At the r2SCAN+rVV10 level, the reaction Ge-S + H2 → Ge-H + H-S of one molecule with one Ge-S bond in glassy GeS2 (product state, one 2.14 Å Ge–S bond chosen for a low-energy product, attacked Ge bonded to 3 S, leaving S bonded to 2 Ge at 104° to the reacting bond) (remark: a learned potential made the glass; the attacked bond doesn't fully break) shows a r(Ge_attacked–S_leaving) of 2.35 Å, a distance between the attacked Ge and the attacking H of the molecule of 1.53 Å, a distance between the attacking H of the molecule and the transferred H of 3.09 Å and a separation between the departing sulfur and the hydrogen being transferred of 1.37 Å.